TaN-ended TaN(101̄1) (tungsten carbide type) covered by Re(0001) was studied in r²SCAN+rVV10, where its interface separation energy equals 4.15 J/m^2, its W_adh (upper limit 2 × metal surface energy) equals 4.15 J/m^2, its equilibrium wetting angle θ_eq equals 73 deg and its interfacial distance equals 2.04 Å.
Mg(0001) on MoSi2(001) (molybdenum disilicide structure) was studied in r²SCAN+rVV10, where its interface separation energy equals 1.98 J/m^2, its W_adh (upper limit 2 × metal surface energy) equals 1.33 J/m^2, its equilibrium wetting angle θ_eq equals 0 deg and its interfacial distance equals 2.08 Å.
Sm(0001) [P6₃/mmc] on Mn₅Ge₃(0001) [P6₃/mcm] was studied in r²SCAN+rVV10, where its work of separation per unit area equals 2.63 J/m^2, its shortest film–substrate distance equals 2.86 Å and its contact potential across the interface equals -0.32 eV.
CdSe(110) [F4̄3m] on CuAlO₂(011̄2) [R3̄m] was studied in r²SCAN+rVV10, where its work of separation per unit area equals 0.75 J/m^2, its shortest film–substrate distance equals 2.43 Å and its interface dipole equals 0.55 eV.
Hf₂Si(211) [I4/mcm] on Tm(0001) [P6₃/mmc] was studied in r²SCAN+rVV10, where its work of separation per unit area equals 2.98 J/m^2, its shortest film–substrate distance equals 2.74 Å and its contact potential across the interface equals 0.79 eV.
Ti₅Si₄(100) [P4₁2₁2] on SiTe₂(0001) [P3̄m1] was studied in r²SCAN+rVV10, where its work of separation per unit area equals 2.13 J/m^2, its shortest film–substrate distance equals 2.45 Å and its contact potential across the interface equals -1.14 eV.
Within r²SCAN+rVV10, BN(100) [F4̄3m] on BaTiO₃(100) [P4mm] is found to have a work of separation per unit area of 2.94 J/m^2, a shortest film–substrate distance of 1.37 Å and an interface dipole of 0.22 eV.
F-43m BeTe(110) on P21/c La2Si2O7(011) was studied in r²SCAN+rVV10, where its work of separation per unit area equals 0.66 J/m^2, its shortest film–substrate distance equals 1.53 Å and its interface dipole equals 1.81 eV.
CuS₂(100) [Pa3̄] on Au(100) [Fm3̄m] was studied in r²SCAN+rVV10, where its work of separation per unit area equals 1.20 J/m^2, its shortest film–substrate distance equals 2.41 Å and its contact potential across the interface equals 0.19 eV.
Fm-3m TaN(100) on Fm-3m Rh2P(100) was studied in r²SCAN+rVV10, where its work of separation per unit area equals 3.74 J/m^2, its shortest film–substrate distance equals 2.31 Å and its contact potential across the interface equals -1.53 eV.
Ti₂AlC(0001) [P6₃/mmc] on AgSbF₆(110) [Ia3̄] was studied in r²SCAN+rVV10 (remark: this method failed a lab check: work of separation), where its work of separation per unit area equals 5.25 J/m^2.
Within r²SCAN+rVV10, Pd₃Sn(111) [Pm3̄m] on LaGaO₃(110) [Pnma] (remark: this method failed a lab check: work of separation) is found to have a work of separation per unit area of 0.97 J/m^2.
Ta-ended TaN(101̄2) (tungsten carbide type) covered by In(101) was studied in r²SCAN+rVV10, where its interface separation energy equals 2.77 J/m^2, its W_adh (upper limit 2 × metal surface energy) equals 1.03 J/m^2, its equilibrium wetting angle θ_eq equals 0 deg and its interfacial distance equals 2.08 Å.
Within r²SCAN+rVV10, Ni(100) [Fm3̄m] on HfGe₂(010) [Cmcm] is found to have a work of separation per unit area of 4.23 J/m^2, a shortest film–substrate distance of 2.41 Å and a contact potential across the interface of 1.27 eV.
Within r²SCAN+rVV10, Pn-3m SiC2N4(111) on Pnma SrCaGe(001) is found to have a work of separation per unit area of 1.64 J/m^2, a shortest film–substrate distance of 2.29 Å and an interface dipole of 0.34 eV.
Within r²SCAN+rVV10, TaN-ended ε-Fe2N-type Ta₂N(112̄1) covered by Al(111) (remark: this method failed its lab check) is found to have an interface separation energy of 3.06 J/m^2, a W_adh (upper limit 2 × metal surface energy) of 2.06 J/m^2 and an equilibrium wetting angle θ_eq of 0 deg.